Simulation summary

At the r2SCAN+rVV10 level, La4PtTe2S (P2/m) shows a wavelength (dip in reflectance) of 570 nm and a reflectance (dip in reflectance) of 17 %.
According to r2SCAN meta-GGA, Sr2Pd6P3 (P-62m, #189) has a wavelength (dip in reflectance) of 480 nm and a reflectance (dip in reflectance) of 48 %.
At the r2SCAN meta-GGA level, Sc2SiS (Cmcm, #63) shows a wavelength (dip in reflectance) of 490 nm and a reflectance (dip in reflectance) of 34 %.
According to r2SCAN meta-GGA, Zr5Ga2Bi2 (Cmce, #64) has a wavelength (dip in reflectance) of 420 nm and a reflectance (dip in reflectance) of 40 %.
At the r2SCAN meta-GGA level, MnCo2Zn (P4/mmm) shows a wavelength (dip in reflectance) of 720 nm and a reflectance (dip in reflectance) of 51 %.
According to r2SCAN meta-GGA, ZrNiRhAl (F-43m, #216) has a wavelength (dip in reflectance) of 530 nm and a reflectance (dip in reflectance) of 40 %.
According to r2SCAN+rVV10, Cs3Ag2CaCl9 (P-3m1, #164) has a wavelength (dip in reflectance) of 500 nm and a reflectance (dip in reflectance) of 0.0 %.
At the r2SCAN meta-GGA level, Fe2CoRh (P4/mmm) shows a wavelength (dip in reflectance) of 660 nm and a reflectance (dip in reflectance) of 50 %.